formula	symmetry	method	reflectivity for light of wavelength 450 nm [%]	reflectivity for light of wavelength 550 nm [%]	reflectivity for light of wavelength 633 nm [%]	reflectivity for light of wavelength 650 nm [%]
NbRuRhZn	F-43m	r2SCAN	59	53	55	55
Ru4 Sc3 Ta1	I4/mmm	r2SCAN	48	48	52	52
La4Mg5Ge6	Cmc21	r2SCAN	50	51	51	51
Ag1 Ba2 Ge1 Pd6	C2/m	r2SCAN	51	51	51	51
ScPtCu2	I4/mmm	r2SCAN	52	48	44	44
hexagonal BaVSe3	-	r2SCAN	28	27	23	22
C2 Nb1 P2 Ti3	P3m1	r2SCAN	47	48	48	48
Y6As2PSe3	C2/m	r2SCAN	25	18	8	7